Calculated properties

Within r2SCAN+rVV10, InGaN2(100) [wurtzite (11-20)] on top of ZnO(11-20), coincidence cell 2 is found to have a W_sep of 3.42 J/m², a minimum distance across the interface d_min of 1.93 Å and an interface dipole of 0.595 eV. the Mg(10-11)/La2SiO5(10-1) contact was studied in r2SCAN+rVV10 with HSE06 band edges (remark: this method failed a lab check: a barrier's change between two metals on one substrate), where its n-type Schottky barrier height equals 1.48 eV and its p-type Schottky barrier height equals 4.76 eV. Within r2SCAN+rVV10 with HSE06 band edges, SrO(100) with a BeSe(100) overlayer is found to have a valence band offset ΔE_v (positive if lower in the substrate) of 2.00 eV and a conduction band offset ΔE_c (positive if lower in the substrate) of 0.556 eV. Os(0001)/TiO2(101) (rutile structure) was studied in r2SCAN+rVV10, where its equilibrium interface separation d_eq equals 1.79 Å. Ge(111) with a MgO2H2(0001) overlayer was studied in r2SCAN+rVV10 with HSE06 band edges, where its valence band offset ΔE_v (positive if lower in the substrate) equals -1.11 eV and its conduction band offset ΔE_c (positive if lower in the substrate) equals 4.76 eV. V(110)/Sc2O3(110) (bixbyite type) was studied in r2SCAN+rVV10, where its equilibrium interface separation d_eq equals 1.66 Å. Mg(10-10) on top of LaZn(110) was studied in r2SCAN+rVV10, where its W_sep equals 1.72 J/m², its minimum distance across the interface d_min equals 2.70 Å and its work function difference (film minus the substrate) equals 0.488 eV. Within r2SCAN+rVV10, Fm-3m Pd(100) on P21/c Bi2O3(10-1) is found to have a minimum distance across the interface d_min of 2.11 Å and an interface dipole of 0.992 eV.